Calculated properties

According to one-shot HSE06 on r2SCAN+rVV10 orbitals and geometries, a free-standing HfO$_2$ slab (parent phase: polar orthorhombic Pca21, orientation: (001), cation layers: 6) (polar axis c, 1×2 cell, with 2 × (OH⁻ added on the positive face and H⁺ added on the negative face), doped with 1 Ti for Hf per 52 Å² cell, dopants in the middle layers) (remark: not checked against measurements) has a dissolution energy of rutile TiO$_2$ with displaced host cations forming monoclinic HfO$_2$ of 0.298 eV per Ti.